Computed values

tetragonal VAl3 intermetallic [I4/mmm], (213) facet, outer planes as cut: V/Al/Al/Al at depths of 0.0/0.4/0.7/1.1 Å, axes: 3.8 × 3.8 × 8.3 Å by optB88-vdW//rev-vdW-DF2 (remark: not checked against measurements) => WF 4.22 eV
Mo(CH2CHCHCH2)2* + O* → Mo(CH2CHCHCH2)* + CH2CHCH(CH2)O* on Mo(110) by r2SCAN+rVV10//rev-vdW-DF2 (remark: the same calculation in rev-vdW-DF2 missed its lab check; a lower path, on which other bonds change too, may exist; the barrier may be too low, as DFT didn't follow the whole path; the barrier may be far too high, as the path may not begin at the reactant's lowest pose) => Ea relative to separately adsorbed reactants 3.12 eV
dissociative electron attachment to gas-phase (COF)2 yielding CFCFO⁻ + O, parent molecule: oxalyl fluoride by CCSD(T)//ωB97X-D3(BJ) (remark: not checked against measurements) => thermodynamic threshold energy at 0 K 5.40 eV
dissociation of adsorbed SiHI into adsorbed SiI and an adsorbed H atom on Si-terminated MnP-type RhSi(011) (axes b < a < c) by harmonic transition-state theory on optB88-vdW//rev-vdW-DF2 (remark: the same calculation in rev-vdW-DF2 missed its lab check on barriers) => log10 of the forward rate coefficient in s⁻¹ at 200 °C 10.0, log10 of the forward rate coefficient in s⁻¹ at 300 °C 10.5, log10 of the forward rate coefficient in s⁻¹ at 400 °C 10.8, log10 of the backward rate constant in site⁻¹ s⁻¹ at 300 °C and unit coverages 11.3